First-principles data

| Formula | Case | Theory | Remark | ¹⁷O C_Q [MHz] |
|---|---|---|---|---|
| a-Ga2O3 | O atom (bonded to 3 Ga; 2.24 Å from the defect) at an O vacancy holding one H (charge +1; as H on metal; the missing O was bonded to 4 Ga; nearest metals Ga at 1.8 Å, Ga at 2.1 Å, Ga at 2.2 Å, Ga at 2.3 Å and Ga at 3.4 Å) | HSE06 on r2SCAN geometries | such values missed their lab check; a learned potential made the glass | 5.71 |